1. adsorbate-free Cu(111), Sb atom (bonded to 3 Cu of the surface) of reacted SbBr3 (split into Sb (on Cu) and 3 × Br (on Cu)), adsorbed at an areal density of 1.14/nm²: PBEsol ΔSCF on r²SCAN+rVV10 geometries (remark: its lab check passed, but had no case like this; its calibration, in a metal, may not carry over; other products may be lower) Sb 3d5/2 core-level binding energy relative to E$_F$ (calibrated against one experimental peak) 527.17 eV